DFT results

monoclinic GeSi<sub>5</sub>N<sub>8</sub> in Pm
functional: PBE0@PBE
calculated largest eigenvalue gap in the neighborhood of the Fermi level: 6.317 eV
calculated gap between the highest occupied and lowest unoccupied levels: 6.317 eV

Ca4Sb2Se in P-6m2
functional: rSCAN
calculated largest eigenvalue gap in the neighborhood of the Fermi level: 1.335 eV
calculated gap between the highest occupied and lowest unoccupied levels: 1.335 eV